DFT (PBEsol) predicts that Hf2Pt2GaBi [P-4m2, No. 115] has a heat of formation of -0.80 eV/atom. DFT (PBEsol) gives AgPS [Pnma, No. 62] (remark: doubtful: the gap is so narrow that the bands may be crossed or inverted) a calculated direct gap Eg,dir of 0.120 eV. PET-OMat-S (machine-learned potential) gives NiCu6 [R-3, No. 148] a heat of formation of 0.00 eV/atom. r2SCAN meta-GGA predicts that HfTi2Cr2N5 [R3m, No. 160] (biaxial ε∥ = +2.4%, (0001) plane) has a lattice strain perpendicular to the (0001) planes of -1.488 %. DFT (PBEsol) gives Ru8Al [I4/mmm, No. 139] a heat of formation of 0.32 eV/atom. DFT (PBEsol) gives Ru3Ni2Cu [P4mm] a crystal density of 11.00 g/cm3, a mean NN distance of 2.536 Å, a unit-cell parameter a of 2.616 Å, a lattice parameter c of 10.68 Å and a mean distance between the ruthenium site and the 12 closest atoms of 2.595 Å. SevenNet-l3i5 (machine-learned potential) predicts that NbMoCr2N2 [P4mm, No. 99] (-1.5% biaxial (001) strain at constant perpendicular cell length) has an E_strain of 8.159 meV atom⁻¹ and an average in-plane stress (tensile positive) of -8.099 GPa. r2SCAN meta-GGA predicts that Pt10PbGe [Pmmm] has a crystal density of 19.44 g/cm3, a mean NN distance of 2.759 Å, a unit-cell parameter a of 3.955 Å, a cell parameter along the b axis of 4.065 Å, a lattice parameter c of 11.85 Å and a mean distance between the germanium site and the 12 closest atoms of 2.761 Å.